First-principles data

crystal; space group; case; functional; work function Φ [eV]
Ca2Pd3Ge; R-3m, no. 166; (10-11) surface plane; r2SCAN+rVV10; 2.9